DFT results

1. MgO, Pb_Mg, charge +1, spin 1/2, about Oh symmetry, nucleus: Mg with 6 O at 2.06 to 2.16 Å, 3.06 Å from the atom with the most spin, mean of 12 alike: r2SCAN on HSE06 geometries (remark: the isotropic part lacks core polarization) isotropic HFCC of magnesium-25 0.60 MHz, ²⁵Mg axial hyperfine parameter b (A∥ = a + 2b) -0.06 MHz
2. SiO2 layer on the 4H-SiC(11-20) surface, Si atom (bonded to 1 O at 1.83 Å and 3 C at 1.85 to 1.86 Å; 1.9 Å from the defect's centre; 2.3 Å into the 4H-SiC from the interface) at a C vacancy (charge +1; spin moment 1 μB; 2.2 Å into the 4H-SiC from the interface) in a stack: r2SCAN ΔSCF on HSE06 geometries (remark: atoms' shifts narrowly missed their lab check; one small model of the interface; the mean of any spin-split line; atoms move off their sites; the frozen core made Si's shifts 12% too large in test molecules) Si 2p core-level shift relative to the same atom in the defect-free structure 1.50 eV
3. perovskite BaZrO3 with 1 Mg_Zr and 1 W_Zr substitutions in 8 formula units, lowest arrangement found, stress-free, space group C2/m, pseudocubic axes a ≤ b ≤ c: DFT (LDA) (remark: not checked against measurements) lattice parameter a 4.111 Å, b lattice parameter 4.111 Å, lattice constant c 4.128 Å, volume per f.u. 69.75 Å³, average cation–anion–cation bond angle between linked octahedra 172.4 °, max(abs(α − 90°), abs(β − 90°), abs(γ − 90°)) 0.1 °
4. HfC [Fm-3m, no. 225], in shear on (111) along [11-2], other stresses relaxed: DFT-r2SCAN (remark: past the first instability in r2SCAN) min. phonon freq. (21% shear strain, small-supercell q-points, excl. Γ acoustic modes, imaginary if < 0) -3.10 THz, min. phonon freq. (35% shear strain, small-supercell q-points, excl. Γ acoustic modes, imaginary if < 0) -10.99 THz
5. N diffusion into the Al/Rh-terminated RhAl(110) surface, 1.3 N atoms/nm², from its most stable site on the surface to that up to 2.15 Å deep: r2SCAN+rVV10 + harmonic transition-state theory on rescaled rev-vdW-DF2 geometries and vibrations (remark: not checked against measurements) log₁₀(k/s⁻¹) at 200 °C -9.4, log₁₀(k/s⁻¹) at 300 °C -5.5, log₁₀(k/s⁻¹) at 400 °C -2.8
6. GaN (P63mc) with Sb on 2.78% of the N sites (1.2×10²¹ cm⁻³), periodic array of neutral dopants, at the undoped r2SCAN lattice, no spin-orbit coupling: HSE06 on r2SCAN geometries (remark: not checked against measurements) calculated mean energy of the second-lowest Sb p level in the gap (above the valence band edge) 1.32 eV, calculated bottom of the second-lowest Sb p level in the gap (above the valence band edge) 1.24 eV, calculated top of the second-lowest Sb p level in the gap (above the valence band edge) 1.44 eV, filling of the second-lowest Sb p level in the gap 100 %, share on Sb of the second-lowest Sb p level in the gap 39 %
7. hydroxylated wurtzite ZnO(10-10) with 3.0 terminal OH, 3.0 bridging OH and 3.0 H2O per nm², reaction O-H* + WF6 → O-WF5* + HF (first ligand exchange), 1.34 nm² cell: r2SCAN+rVV10 (remark: not checked against measurements) reaction energy at the most stable site found, from separated reactants to separated products -0.84 eV
8. amorphous multicomponent oxide with In, Ga and Zn cations in a mole ratio of 5:1:3, metal with a share of the trapped electrons at an O vacancy (charge 0): DFT-r2SCAN (remark: such values missed their lab check, which had only other elements; a learned potential made the glass; some sites may ionize in a larger cell; some sites aren't minima in HSE06) average absolute ¹¹⁵In quadrupole coupling constant C_Q for the 9 sites where In is bonded to 5 O 170 MHz
9. hydroxylated m-ZrO2(-111) slab with 4.5 bridge-bonded OH per nm² of surface, surface Zr atom (bonded to 6 O, and to N of the adsorbate; 1.4 Å below the adsorbate-free surface's top heavy atom) beside intact adsorbed Hf(NMe2)4, coverage 0.75 per nm²: HSE06 ΔSCF on r2SCAN+rVV10 geometries (remark: its lab check passed, but had no case like this; its calibration, in a metal, may not carry over; a bond of the surface opens; less sure for a transition metal in a compound) BE(Zr 3d5/2) relative to E_vac of the surface prior to adsorption (single-line experimental calibration) 186.06 eV
10. GaAs (F-43m) with Hf on 6.25% of the Ga sites (1.4×10²¹ cm⁻³), periodic array of neutral dopants, at the undoped r2SCAN lattice, no spin-orbit coupling: TASK on r2SCAN geometries (remark: not checked against measurements) mean energy of the 2nd-lowest spin-majority Hf d-like level in the CB above the VB edge 4.64 eV, second-lowest majority-spin Hf d resonant band minimum in the conduction band relative to the VBM 4.00 eV, E_top of the second-lowest majority-spin Hf d conduction-band level − E_VBM 5.14 eV, filling fraction of the second-lowest Hf d level in the conduction band for the majority spin 0.0 %, Hf projection of the second-lowest majority-spin Hf d-like band in the CB 30 %
11. amorphous Ga-Zn mixed oxide with a molar Ga-to-Zn ratio of 5:1, Ga atom (bonded to 4 O; 2.89 Å from the defect) at interstitial H (charge -1; as a hydroxyl; nearest metals Ga at 2.4 Å, Ga at 2.5 Å, Ga at 2.5 Å, Ga at 2.7 Å and Ga at 2.9 Å): HSE06 on r2SCAN geometries (remark: such values missed their lab check; a learned potential made the glass; metals trap two of the electrons; includes a lasting rearrangement of the glass) ⁷¹Ga C_Q 12.7 MHz
12. bare Mo(110), Si atom (in C2H6NSi; bonded to N, and to 3 Mo of the surface) of reacted SiH3(NMe2) (split into C2H6NSi (on Mo) and 3 × H (on Mo)), coverage 0.89 per nm²: r2SCAN on r2SCAN+rVV10 geometries (remark: other products may be lower) Q_Bader of Si (ground state) 0.66 e, Bader charge on core-ionised Si, counting the hole's positive charge 0.14 e, increase in the adsorbate's Bader electron population with the core hole (an overestimate of the charge transfer) 1.36